Computed values

- YAgSn (0001) [P6_3mc], top layer a half layer of Y, then Sn: DFT (r2SCAN) E_vac − E_F 2.72 eV
- inverse Heusler Fe2CoGa (100), top layer FeGa, then FeCo: DFT (r2SCAN) E_vac − E_F 3.85 eV
- FeV2Se4 (20-1) [Cm], top layer Se, then Se and V: DFT (r2SCAN) E_vac − E_F 5.15 eV
- PdSb2 (111) [Pa-3], top layer 3 Sb, then 3 Sb: DFT (r2SCAN) E_vac − E_F 4.59 eV
- C15b Laves phase MgCu4Sn (110), top layer MgCu2Sn, then 2 Cu: DFT (r2SCAN) E_vac − E_F 4.14 eV
- Y8SiAs4S3 [R-3m], (01-12) surface, ending in Y4As2S2 over Y4SiAs2S: DFT (r2SCAN) E_vac − E_F 2.88 eV
- WMoFeB2 (011) [Imm2], top layer MoB, then WB: DFT (r2SCAN) E_vac − E_F 4.07 eV
- L21 Ni2CuSn (111), top layer Cu, then Ni: DFT (r2SCAN) E_vac − E_F 4.37 eV
- Y3CuAl3 (001) [C2/m], top layer Y, then Cu: DFT (r2SCAN) E_vac − E_F 3.18 eV
- NdRh3C (100) [Pm-3m], top layer Rh2C, then NdRh: DFT (r2SCAN) E_vac − E_F 5.25 eV
- Sc5Ag4In [P4/mmm], (100) surface, ending in In (out of Ag4In) over 5 Sc: DFT (r2SCAN) E_vac − E_F 3.87 eV
- Ca2MgPt2 (101) [Immm], top layer Ca, then 2 Pt: DFT (r2SCAN) E_vac − E_F 2.38 eV
- Mg5Rh4Au (100) [P4/mmm], top layer 5 Mg, then Rh4Au: DFT (r2SCAN) E_vac − E_F 3.01 eV
- Ni8N (110) [Fm-3m], top layer a half layer of Ni, then Ni4N: DFT (r2SCAN) E_vac − E_F 4.50 eV
- MnIr3Al4 (011) [Pmmm], top layer MnAl, then IrAl: DFT (r2SCAN) E_vac − E_F 3.81 eV
- WGe2 (102) [Pnma], top layer Ge, then Ge and Ge: DFT (r2SCAN) E_vac − E_F 4.50 eV